Simulation summary

When an ordered substitutional alloy with Cu occupying 1/16 of the W sites in wolfram (Im-3m, cubic) (neutral W15Cu cell of symmetry Pm-3m, in tension along [100], other stresses relaxed) is calculated with RPBE (remark: not checked against measurements; earlier instabilities weren't tested), the ideal tensile strength (first maximum of the true stress) is 21.5 GPa, the engineering tensile strain at peak stress is 12.5 % and the solute-induced relative change in the host's ideal strength in tension is -21.4 %.